{"formula": "Tm5S7", "sg": "C2/m", "xc": "r2SCAN", "partial DOS of Tm 5d states at EF per eV and Tm atom": 0.22, "partial DOS of S 3p states at EF per eV and S atom": 0.020}
{"formula": "hexagonal NiCoP", "xc": "r2SCAN", "partial DOS of Co 3d states at EF per eV and Co atom": 0.40, "partial DOS of Ni 3d states at EF per eV and Ni atom": 0.26, "partial DOS of P 3p states at EF per eV and P atom": 0.11}
{"formula": "Sn6Ru4Ca", "sg": "I-42m", "xc": "r2SCAN", "partial DOS of Ca 3d states at EF per eV and Ca atom": 0.33, "partial DOS of Ru 4d states at EF per eV and Ru atom": 0.87, "partial DOS of Sn 5s states at EF per eV and Sn atom": 0.029, "partial DOS of Sn 5p states at EF per eV and Sn atom": 0.31}
{"formula": "TiPd14Cu", "sg": "P4/mmm", "xc": "r2SCAN", "partial DOS of Ti 3d states at EF per eV and Ti atom": 0.26, "partial DOS of Pd 4d states at EF per eV and Pd atom": 1.06, "partial DOS of Cu 3d states at EF per eV and Cu atom": 0.16}
{"formula": "Ba2Pd6ZnB", "sg": "R-3m", "xc": "r2SCAN", "partial DOS of Ba 5d states at EF per eV and Ba atom": 0.28, "partial DOS of Pd 4d states at EF per eV and Pd atom": 0.14, "partial DOS of Zn 3d states at EF per eV and Zn atom": 0.010, "partial DOS of B 2p states at EF per eV and B atom": 0.60}
{"formula": "ScCo2Si4", "sg": "Pnma", "xc": "r2SCAN", "partial DOS of Sc 3d states at EF per eV and Sc atom": 0.34, "partial DOS of Co 3d states at EF per eV and Co atom": 0.29, "partial DOS of Si 3p states at EF per eV and Si atom": 0.14}
{"formula": "Al2Ga2ScSr", "sg": "P-3m1", "xc": "r2SCAN", "partial DOS of Sr 4d states at EF per eV and Sr atom": 0.78, "partial DOS of Sc 3d states at EF per eV and Sc atom": 0.86, "partial DOS of Ga 4s states at EF per eV and Ga atom": 0.029, "partial DOS of Ga 4p states at EF per eV and Ga atom": 0.25, "partial DOS of Al 3p states at EF per eV and Al atom": 0.33}
{"formula": "UCrLiSe4", "sg": "Imma", "xc": "r2SCAN", "partial DOS of Cr 3d states at EF per eV and Cr atom": 0.016, "partial DOS of U 6d states at EF per eV and U atom": 0.002, "partial DOS of U 5f states at EF per eV and U atom": 0.15, "partial DOS of Se 4p states at EF per eV and Se atom": 0.011}
{"formula": "Mg2BaSi2", "sg": "P21/m", "xc": "r2SCAN", "partial DOS of Ba 5d states at EF per eV and Ba atom": 0.14, "partial DOS of Si 3p states at EF per eV and Si atom": 0.27}
{"formula": "AgBa2N", "sg": "Cmcm", "xc": "r²SCAN+rVV10", "partial DOS of Ba 5d states at EF per eV and Ba atom": 0.051, "partial DOS of Ag 4d states at EF per eV and Ag atom": 0.002, "partial DOS of N 2p states at EF per eV and N atom": 0.038}
{"formula": "SnIrPu", "sg": "P-62m", "xc": "r2SCAN", "partial DOS of Pu 6d states at EF per eV and Pu atom": 0.23, "partial DOS of Pu 5f states at EF per eV and Pu atom": 1.46, "partial DOS of Ir 5d states at EF per eV and Ir atom": 0.18, "partial DOS of Sn 5s states at EF per eV and Sn atom": 0.008, "partial DOS of Sn 5p states at EF per eV and Sn atom": 0.17}
{"formula": "Cr5TiP3", "sg": "P21/m", "xc": "r2SCAN", "partial DOS of Ti 3d states at EF per eV and Ti atom": 0.75, "partial DOS of Cr 3d states at EF per eV and Cr atom": 0.57, "partial DOS of P 3p states at EF per eV and P atom": 0.076}